Calculated properties

Q: What does revPBE give for the (110) alpha-cesium chloride surface (14.4 Å film) (remark: doubtful: it includes the strain energy of another functional's geometry)?
A: The γ_surf is 0.05 J/m2.

Q: What does PET-OMAD-S (machine-learned potential) give for the (010) monoclinic InAl₃As₄ surface [Cm] (4.1 Å film)?
A: The γ_surf is 0.60 J/m2.

Q: What does PBE give for the (010) monoclinic HgZn₃S₄ surface [Cm] (7.9 Å film)?
A: The γ_surf is 0.25 J/m2.

Task: estimate the PET-MAD-S 1.6 (machine-learned potential) result for the (110) tetragonal TiTaRu₂ surface [P4/mmm] (6.5 Å film).
Answer: γ_surf 2.54 J/m2

Q: What does PBEsol give for the (010) orthorhombic ZrTiSi₄ surface [Amm2] (5.4 Å film)?
A: The γ_surf is 2.24 J/m2.

Q: What does r²SCAN+SOC give for the (11-20) rhombohedral TiHfCN surface [R3m] (7.8 Å film) (remark: doubtful: it includes the strain energy of another functional's geometry)?
A: The γ_surf is 3.31 J/m2.

Task: estimate the EAM (force field) result for the (0001) hcp copper surface (10.6 Å film).
Answer: γ_surf 1.85 J/m2
In the lab, Cu (Fm-3m) shows a mean surface energy of 1.72 J/m² (polycrystal).

Task: estimate the SevenNet-l3i5 (machine-learned potential) result for the (100) orthorhombic WMo surface [Cmmm] (6.3 Å film).
Answer: γ_surf 4.22 J/m2

Q: What does PBEsol give for the (110) surface of GaAlN2 [P4/mmm] (12.4 Å film)?
A: The γ_surf is 1.24 J/m2.

Task: estimate the rigid-ion Morse (force field) result for the (001) surface of GeO2 [I41/amd] (9.1 Å film).
Answer: γ_surf 1.64 J/m2

Q: What does PET-MAD-S 1.6+D3(BJ) (machine-learned potential) give for the (110) tetragonal Sc₂InN₃ surface [I4/mmm] (4.5 Å film)?
A: The γ_surf is 1.43 J/m2.

Q: What does PBE give for the (11-20) surface of Ge3C [R3m] (3.7 Å film)?
A: The γ_surf is 0.41 J/m2.